DFT results

## c-Na3PSe4, Sb substituting for Se, 1 in 16
r²SCAN results
total spin magnetic moment of the cell: 1 μB
maximum site-projected spin moment: 0.279 μB

## cubic Cs4HF3 (space group Pm-3m), neutral vacant Cs site (next to 6 F), 32-atom cell
GGA-PBEsol results
remark: doubtful: the moment doesn't fit the electron count, so bands are partly filled on this k-mesh
total spin magnetic moment of the cell: 0.556 μB
maximum site-projected spin moment: 0.121 μB